Calculated properties

Within r2SCAN, OsCaSi₃ (#107) is found to have a net spin moment of 0.0 Bohr magnetons per atom.
Within r2SCAN, PbCdAs₄P₁₀ (#62) is found to have a net spin moment of 0.0 Bohr magnetons per atom.
TiZnBi₂O₆ (#107) was studied in r2SCAN+D4, where its net spin moment equals 0.0 Bohr magnetons per atom.
Zr2BBr2 (R-3m) was studied in r2SCAN+D4, where its net spin moment equals 0.0 Bohr magnetons per atom.